Simulation summary

At the PBE level, LaCeBr6 [P-6] (+1.5% [0001] uniaxial strain) (remark: doubtful: the gap is so narrow that the bands may be crossed or inverted) shows a calculated bandgap energy of 0.09 eV. According to PBE0@PBE, In3GaTe2S2 [P3m1] (biaxial ε∥ = -0.75%, (0001) plane) has a calculated bandgap energy of 1.80 eV. At the PBE level, Co2Ir [I4/mmm] (pressurized to 5 GPa) shows a calculated bandgap energy of 0.00 eV. At the HSE06@PBE level, GaAlN2 [P3m1] (+0.75% uniaxial strain along [0001]) shows a calculated bandgap energy of 3.76 eV. When SiC (P63mc) is measured, the band gap is 3.3 eV (2H, indirect). At the PBEsol level, 2H-SiC [P63mc] shows a calculated bandgap energy of 2.15 eV. At the HSE06@PBE level, Ca2Br3Cl [Pm] (uniaxial ε_[001] = +2.4%, ε⊥ = 0) shows a calculated bandgap energy of 5.92 eV. At the HSE06 level, K2CuCl4 [P4/mmm] (remark: not the ground state) shows a calculated bandgap energy of 2.41 eV. At the HSE06@PBE level, GeBiSb3Te7 [P3m1] (biaxial ε∥ = -2.4%, (0001) plane) shows a calculated bandgap energy of 0.28 eV.